Computed values

When hydrogen interstitial in a-InGaZnO$_4$ (average over sites) is calculated with HISS (remark: a learned potential made the glass; not checked against measurements; some of its traps are shallow in r2SCAN, and may ionise in a larger cell), the (+/-) level's depth below the conduction band minimum is -0.41 eV and the (+1/-1) charge transition level below the conduction band minimum, after any downhill hop in each charge state is -0.42 eV.